Within Boltzmann equation in the hybrid HSE06, with Rb's mass set to 300, Rb2Mn3O4 (C2/c) (temperature: 300, mass of: Rb, mass: 300.0) (remark: without scattering by spins) is found to have a b-axis lattice thermal conductivity κ_lat at 300 K with mass substitution on one element (HSE06, phonon BTE) of 1.13 W/(m·K) and a lattice thermal conductivity along the c axis at 300 K (BTE, HSE06) with the atomic mass of one element altered of 1.60 W/(m·K).
Within Boltzmann equation in the hybrid HSE06, with Cu's mass set to 127.1, orthorhombic RbGd2CuS4 (#63) (temperature: 300, mass of: Cu, mass: 127.1) (remark: without scattering by spins) is found to have a b-axis lattice thermal conductivity κ_lat at 300 K with mass substitution on one element (HSE06, phonon BTE) of 1.79 W/(m·K) and a lattice thermal conductivity along the c axis at 300 K (BTE, HSE06) with the atomic mass of one element altered of 2.12 W/(m·K).